Calculated properties

ωB97M-V/SMD//B3LYP-D4 with no outer waters predicts that [Zr(C7H3NO4)(OH)2(H2O)2](aq) (pentagonal bipyramidal, singlet, ligand bound by 2 carboxyl O and 1 ring N; ligand, in any protonation state: dipicolinate) has a WBI_max(Zr–OH₂) of 0.33.